{"compound": "Tl2Se", "space_group": "Cmc2_1, #36", "method": "HSE06 hybrid DFT", "calculated smallest direct gap [eV]": 0.67, "calculated Eg^SOC [eV]": 0.21}
{"compound": "Na2LiAl(BO3)2", "space_group": "P-3m1", "method": "HSE06 hybrid DFT", "calculated smallest direct gap [eV]": 5.51}
{"compound": "AlGeMoO6", "space_group": "Cmmm, #65", "method": "r2SCAN+U", "calculated smallest direct gap [eV]": 1.50}
{"compound": "CsLuO2", "space_group": "P6_3/mmc, #194", "expt.": "CsLuO2 (phase not stated): density 7.8 g/cm³", "method": "r2SCANh", "calculated smallest direct gap [eV]": 4.23, "density ρ [g/cm3]": 8.02, "E_compound − E_competing phases [meV per atom]": 0}
{"compound": "HBO2", "space_group": "P2_12_12_1, #19", "method": "HSE06 hybrid DFT", "calculated smallest direct gap [eV]": 8.82}
{"compound": "NaMnCl3", "space_group": "R3c, #161", "method": "r2SCAN+U", "calculated smallest direct gap [eV]": 4.86}
{"compound": "FeTi2O5", "space_group": "P1, #1", "method": "r2SCAN+U", "calculated smallest direct gap [eV]": 1.41}
{"compound": "Cd2P3Cl", "space_group": "C2/c", "method": "HSE06 hybrid DFT", "calculated smallest direct gap [eV]": 2.37}
{"compound": "wülfingite (Zn(OH)2)", "method": "HSE06 hybrid DFT", "calculated smallest direct gap [eV]": 4.93}
{"compound": "SrTiWO6", "space_group": "F-43m, #216", "method": "HSE06 hybrid DFT", "calculated smallest direct gap [eV]": 2.54}
{"compound": "Cs3Co2Al4F21", "space_group": "C222_1, #20", "method": "r2SCAN+rVV10", "calculated smallest direct gap [eV]": 0.12}
{"compound": "Rb2LiAgCl6", "space_group": "I4/mmm, #139", "method": "HSEsol", "calculated smallest direct gap [eV]": 1.69, "density ρ [g/cm3]": 3.19, "E_compound − E_competing phases [meV per atom]": 54}
{"compound": "LaSBr", "space_group": "P2_1/c, #14", "method": "HSE06 hybrid DFT", "calculated smallest direct gap [eV]": 3.75}
{"compound": "BiGeF5", "space_group": "P21", "method": "DFT (PBE)", "calculated smallest direct gap [eV]": 4.04}
{"compound": "Be2V3F13", "space_group": "R-3m, #166", "method": "r2SCAN+U", "calculated smallest direct gap [eV]": 1.69}
{"compound": "Na2LiBe3As3", "space_group": "P3m1", "method": "HSE06 hybrid DFT", "calculated smallest direct gap [eV]": 2.06}
{"compound": "Li4PdO3", "space_group": "Pmmm", "method": "HSE06 hybrid DFT", "calculated smallest direct gap [eV]": 3.06}
{"compound": "quadruple perovskite LuCu3Fe4O12", "method": "r2SCAN+U", "calculated smallest direct gap [eV]": 0.36}
{"compound": "Cs3Tl2Cl5", "space_group": "P-1, #2", "method": "HSE06 hybrid DFT", "calculated smallest direct gap [eV]": 5.12}
{"compound": "BaMn2AsO6", "space_group": "Cm, #8", "method": "r2SCAN meta-GGA", "calculated smallest direct gap [eV]": 1.06}
{"compound": "Sr3Er2O6", "space_group": "R-3c", "method": "HSE06 hybrid DFT", "remark": "4f levels left out", "calculated smallest direct gap [eV]": 5.17}
{"compound": "CaIn2As2", "space_group": "P6_3/mmc, #194", "method": "HSE06 hybrid DFT", "calculated smallest direct gap [eV]": 0.57}
{"compound": "PbF2", "space_group": "P-62m, #189", "expt.": "PbF2 (cubic, Fm-3m): band gap 5.0 eV", "method": "HSE06 hybrid DFT", "calculated smallest direct gap [eV]": 4.39}
{"compound": "GdScWO6", "space_group": "P321, #150", "method": "PBE0", "calculated smallest direct gap [eV]": 5.60, "density ρ [g/cm3]": 6.97}
{"compound": "K2Ga3", "space_group": "I4/mmm, #139", "method": "HSE06 hybrid DFT", "calculated smallest direct gap [eV]": 0.87}
{"compound": "Cs6NaBiTe", "space_group": "P-6, #174", "method": "DFT (PBE)", "calculated smallest direct gap [eV]": 0.44}
{"compound": "Th2N2Se", "space_group": "P-3m1, #164", "expt.": "density 9.43 g/cm³ (Ce2O2S type, X-ray density, X-ray diffraction)", "method": "HSE06 hybrid DFT", "calculated smallest direct gap [eV]": 2.47, "density ρ [g/cm3]": 9.44}
{"compound": "Fr4TlIBr4", "space_group": "R3m, #160", "method": "HSE06 hybrid DFT", "calculated smallest direct gap [eV]": 4.66}
{"compound": "BaSbO2(OH)3", "space_group": "P1", "method": "r2SCAN+rVV10", "calculated smallest direct gap [eV]": 3.51}
{"compound": "CsAuO2", "space_group": "C2/c, #15", "method": "r2SCANh", "calculated smallest direct gap [eV]": 3.20, "density ρ [g/cm3]": 6.04, "E_compound − E_competing phases [meV per atom]": -118}
{"compound": "Cs2LiWCl6", "space_group": "Fm-3m, #225", "method": "r2SCAN+rVV10", "calculated smallest direct gap [eV]": 2.22}
{"compound": "WI2Cl4", "space_group": "Cm, #8", "method": "HSEsol", "calculated smallest direct gap [eV]": 1.27, "density ρ [g/cm3]": 4.32, "E_compound − E_competing phases [meV per atom]": 83}